[HSE06+D3] AgAuInAlTe4 (space group I-4): computed direct band gap = 1.22 eV, crystallographic density Dx = 6.54 g/cm^3, E_compound − E_competing phases = 21 meV per atom
[HSEsol, of the electrons alone, at long wavelengths] MgAuSeI (space group Pmc21): linear birefringence = 0.281, optical index n = 2.068